When gaseous Ta(OMe)3⁻ (doublet, anion of: trimethoxotantalum) is calculated with ωB97X-D3(BJ) (remark: the ion is at best metastable), the shortest distance from the central tantalum atom to a ligand oxygen atom is 1.917 Å, the longest centre–ligand distance r_max(Ta–O) is 1.983 Å, the minimum O-Ta-O angle is 102 degrees and the θ_max(O–Ta–O) is 155 degrees. When gaseous TaO2(OH)⁺ (doublet, cation of: hydroxodioxotantalum) is calculated with ωB97X-D3(BJ), the shortest distance from the central tantalum atom to a ligand oxygen atom is 1.689 Å, the longest centre–ligand distance r_max(Ta–O) is 1.864 Å, the minimum O-Ta-O angle is 98 degrees and the θ_max(O–Ta–O) is 109 degrees. When gaseous Ta(CH3O)5 is calculated with PBE0-D3(BJ), the shortest Ta-O coordination bond length, central Ta to ligand O is 1.888 Å, the length of the longest bond between the Ta center and a ligand O atom is 1.912 Å, the net atomic charge of the central Ta (IAO analysis) is 1.85 e and the Bader charge on the central Ta is 3.02 e. When gaseous TaO(OMe) (name: methoxooxotantalum) is calculated with ωB97X-D3(BJ), the shortest distance from the central tantalum atom to a ligand oxygen atom is 1.702 Å, the longest centre–ligand distance r_max(Ta–O) is 1.849 Å and the O–Ta–O valence angle is 109 degrees.